Simulation summary

* isolated system of one neutral rhodium atom and one neutral tungsten atom, classical trajectories on the repulsive branch of the lowest potential curve found, W impinging on stationary Rh, laboratory impact energy: scalar-relativistic r2SCAN (remark: not checked against measurements) Sn at 279 eV 609 eV Å², Sn at 836 eV 1250 eV Å², Sn at 2786 eV 2500 eV Å², Sn at 8359 eV 4250 eV Å²